Calculated properties

Sr<sub>2</sub>Ca<sub>2</sub>Zn<sub>2</sub>Bi<sub>3</sub>As (space group Cm)
functional: HISS
hole mass (harmonic mean over directions): 0.147 m_e
energy of mixing from SrCaZnAs2 and SrCaZnBi2 in the Cmc21 structure: 9.463 meV/atom

MgCdZnSe<sub>3</sub> (space group Imm2)
functional: PBEsol
hole mass (harmonic mean over directions): 0.299 m_e
shear modulus (Hill average): 18.20 GPa
Young's modulus (Hill average): 49.09 GPa
Poisson's ratio (Hill average): 0.349
longitudinal speed of sound in a polycrystal: 4.051 km/s

LiAgAl<sub>2</sub>Se<sub>4</sub> (space group I-42m)
functional: PBEsol
remark: doubtful
hole mass (harmonic mean over directions): 0.859 m_e

Ca<sub>2</sub>MgSe<sub>3</sub> (space group P-3m1)
functional: r2SCAN
hole mass (harmonic mean over directions): 0.450 m_e